1. vacuum-separated HfO2 (001) slab containing 6 cation planes and constructed from the non-centrosymmetric orthorhombic structure (space group Pca2_1), bulk P ∥ c, 2 NH3/face taken up in a 26 Å² cell, P+ and P− faces as cut: one-shot HSE06 on r²SCAN+rVV10 orbitals and geometries (remark: not checked against measurements) relative energy of the parent bulk polymorph, referenced to bulk monoclinic P21/c 71.9 meV per cation
2. free-standing (100) slab of nonpolar orthorhombic (Pbcn) ZrO2 with 5 cation layers, hkl relative to a 5.0 Å × 5.6 Å × 5.2 Å cell, unpassivated: LDA on r²SCAN+rVV10 geometries (remark: not checked against measurements) relative energy of the parent bulk polymorph, referenced to bulk monoclinic P21/c 198.1 meV per cation